Simulation summary

clean Si(111)-2×2 with adatoms, reaction SiHCl3(g) → SiCl3* + H* (dissociative adsorption; SiCl3 goes to the Si rest atom and H to the Si adatom) at an adatom and the nearest rest atom (bare Si and bare Si), cell area 1.54 nm²; r2SCAN+rVV10; ΔZPE‡ relative to the adsorbed pre-reaction complex: -0.03 eV; zero-point energy of the transition state relative to that of the isolated reactants: -0.03 eV; ZPE correction to the pre-reaction adsorption energy: 0.00 eV; zero-point correction to the reaction energy (from the separated reactants to the product): 0.02 eV
α-cristobalite SiO2(101) with 4.9 single silanols per nm², reaction O-H* + SiMe3(NMe2) → O-SiMe3* + HNMe2 (first ligand exchange), 1.63 nm² cell; r2SCAN+rVV10; ΔE_ZPE of the intrinsic activation barrier (adsorbed state → TS): 0.06 eV; ΔZPE of the transition state relative to the separated reactants: 0.05 eV; ZPE correction to the adsorption energy of the unreacted adsorbed state: -0.01 eV; zero-point correction to ΔE_rxn, from the separated reactants to the separated products: 0.05 eV